crystal  case  method  remark  segregation energy from substitutional solution in the RhAl bulk (negative when the solute is bound) [eV]
Σ3 (111)[1-10] symmetric tilt CSL boundary in CsCl-type RhAl with Rh substituted by Ni  replacing the most tightly squeezed rhodium atom, one solute atom for every 0.61 nm²  r2SCAN  not checked against measurements  -0.20